Simulation summary

GeSi2 (#141), at 0.5 GPa by PBEsol => volume 21 Å³ per atom
Y3Sc3CuSi2 (P-62m) by r2SCAN => calculated band gap 0.0 eV
HgZn3Se4 (mercury zinc selenide) (#215) by HSE06 => lowest optical phonon at the zone centre (negative if imaginary) 41.52 cm⁻¹
Mg2TaN3 (magnesium tantalum nitride) (#15) by rev-vdW-DF2 (remark: doubtful: it includes the strain energy of another functional's geometry) => energy of formation -1.3 eV per atom
MgRuO4F (#12) by PBEsol => volume 15 Å³ per atom
RbTlS (rubidium thallium sulfide) (#160) by r2SCAN => volume 34 Å³ per atom
Ag3ZrF7 (silver zirconium fluoride) (#8) by LC-ωPBE => calculated smallest direct gap 9.754 eV
AuCuAl2Te4 (gold copper aluminum telluride) (#121) by HISS => mean electron mass 0.15 electron masses
YCuSnS3 (yttrium copper tin sulfide) (#11) by r2SCAN => lowest optical phonon at the zone centre (negative if imaginary) 53.79 cm⁻¹, mean electronic relative permittivity 8.113, long-wavelength refractive index (mean over directions) 2.848
Ca4P2IBr (#10) by LAK => volume 29 Å³ per atom
Li2ZnCl2Br2 (Cmmm) by r2SCAN => mean electron mass 0.55 electron masses
BNbO4 (#216), (001)-plane biaxial strain: +2%, cell clamped out of plane by SevenNet-0 (machine-learned potential) => energy relative to the unstrained cell 12.58 meV/atom, mean in-plane stress, positive in tension 5.210 GPa
TaCo2P2 (tantalum cobalt phosphide) (#164) by r2SCAN+rVV10 => volume 13 Å³ per atom
SiGe (P-4m2), +3% uniaxial strain along [100], other dimensions held by rSCAN => calculated band gap 0.4 eV [measured: Si0.5Ge0.5 (alloy, amorphous): optical gap 1.45 eV (film, hydrogenated a-Si,Ge:H, about 50 at.% Ge, glow discharge, Tauc plot)]
Mo4InB2P (#187) by r2SCAN => volume 14 Å³ per atom
Sn3Si4C3 (#160), (0001)-plane biaxial strain: +3%, cell clamped out of plane by r2SCAN => mean in-plane stress, positive in tension 5.565 GPa
Pb2LaTaO6 (R-3) by SevenNet-0 (machine-learned potential) => bulk modulus 90 GPa
intermetallic CaZnAl (#216) by PBEsol => volume 23 Å³ per atom
Sn2TeSe6 (P-31m) by HSE06+D3(BJ) => volume 25 Å³ per atom
La2Ga2TeSe3 (#6) by HSE06 => density 6.291 g/cm³, mean distance to the nearest neighbour 2.725 Å, lattice constant a 5.981 Å, lattice constant b 4.271 Å, lattice constant c 8.077 Å, β of the conventional cell 90.37 °
intermetallic IrRh2 (#164) by LDA => density of states within about 0.2 eV of the Fermi level 1.117 states/eV per atom, mean Fermi velocity 5.601 10⁵ m/s
intermetallic Pt2PdAl (#127) by r2SCAN+SOC => energy of formation -0.7 eV per atom
intermetallic Mg2PtAl (#194) by LDA => density of states within about 0.2 eV of the Fermi level 0.288 states/eV per atom
intermetallic NbNi3 (#223) by rev-vdW-DF2 => density of states within about 0.2 eV of the Fermi level 0.924 states/eV per atom
intermetallic BaCuAl3 (#107) by optPBE-vdW => density of states within about 0.2 eV of the Fermi level 0.453 states/eV per atom
intermetallic W2TaMo3 (#35) by r2SCAN => density of states within about 0.2 eV of the Fermi level 0.439 states/eV per atom, Drude plasma energy (mean over directions) 6.869 eV, resistivity times mean free path, ρλ (mean over directions) 8.794 10⁻¹⁶ Ω m²
In5PSb4 (#44) by PET-MAD-S 1.6 (machine-learned potential) (remark: without LO-TO splitting) => top optical phonon 296 cm⁻¹
Cs2K2OBr2 (#139), constrained to the Cs2K2OI2 lattice by MS-B86bl => calculated smallest direct gap 1.847 eV
intermetallic MoRhPt2Al4 (#99) by r2SCAN+SOC => volume 14 Å³ per atom
kotulskite (palladium monotelluride), +0.5% (0001) biaxial strain by N12 => density of states within about 0.2 eV of the Fermi level 0.509 states/eV per atom, mean Fermi velocity 5.897 10⁵ m/s, energy relative to the unstrained cell 0.473 meV/atom, mean in-plane stress, positive in tension 0.867 GPa
Ba2Au4AlGaGe2 (C222) by MS-PBEl (remark: doubtful: it includes the strain energy of another functional's geometry) => energy of formation -0.6 eV per atom
In3AlGa2P6 (indium aluminum gallium phosphide) (#12) by PET-OMAD-S (machine-learned potential) (remark: doubtful: the cell and its end members may not have kept one structure) => energy of mixing from InAlP2 and InGaP2 in the R-3m structure 0.383 meV/atom